Simulation summary

crystal, case, functional, remark, cross section for momentum transfer at an energy of 100 eV [Å²], cross section for momentum transfer at an energy of 300 eV [Å²], cross section for momentum transfer at an energy of 1000 eV [Å²], cross section for momentum transfer at an energy of 3000 eV [Å²]
an isolated pair of neutral Cs and W atoms, "lowest electronic state found, classical scattering by the repulsive part of the potential, by centre-of-mass energy", scalar-relativistic r2SCAN, not checked against measurements, 5.91, 3.81, 2.17, 1.22
neutral Tc atom interacting with a neutral Hf atom in vacuum, "lowest state found, classical two-body scattering using the repulsive portion of V(R), COM collision energy", scalar-relativistic LDA, not checked against measurements, 4.52, 3.12, 1.87, 1.06